compound & case & theory & remark & hydrogen binding energy (positive when bound, relative to the free atom) for EF at the bottom of the conduction band of amorphous In₃GaZn₂O₈ [eV] \\
\hline
V_O + H near the interface of a-Al₂O₃ on a-In₃GaZn₂O₈ & 5.2 Å from interface 1 on the amorphous Al₂O₃ side & HISS & one site in one model; the defect moves or rebonds away from this site; a lower state of another sort isn't counted; a lower structure may be missing; the passivant doesn't stay bonded at the defect; includes a wider rearrangement of the stack; not checked against measurements & 2.84 \\